First-principles data

r²SCAN predicts that a neutral vacancy on the O sublattice (site 5 of 10) in kyanite (Al2SiO5) (P-1, No. 2) (supercell of 32 atoms) has an average outward displacement of the defect's nearest neighbors of -0.018 Å and a maximum host-atom displacement of 0.067 Å.